Simulation summary

Task: estimate the PBEsol ΔSCF on r²SCAN+rVV10 geometries result for a surface Al atom (bonded to 3 O, and to N of the adsorbate; 2.2 Å below the adsorbate-free surface's top heavy atom) beside the adsorbed product of the step O-H* + Zr(NMe2)4 → O-Zr(NMe2)3* + HNMe2 on chlorinated α-phase Al2O3(0001) bearing 5.1 terminal chlorine (Cl) and 5.1 bridging OH groups per nm² (0.73 nm⁻² coverage) (remark: its lab check passed, but had no case like this; the product may have lower forms).
Answer: Al 2p3/2 core-level shift with respect to the substrate line -0.20 eV

Q: What does HSE06 ΔSCF on r²SCAN+rVV10 geometries give for a surface Al atom (bonded to 3 N, and to Ru of the adsorbate; 0.3 Å above the adsorbate-free surface's top heavy atom) beside intact adsorbed Ru(EtCp)2 on clean (10-10) surface of AlN (0.59 nm⁻² coverage) (remark: its lab check passed, but had no case like this; partly dissociated, with a bond stretched by over 18%)?
A: The Al 2p3/2 core-level shift with respect to the substrate line is 0.22 eV.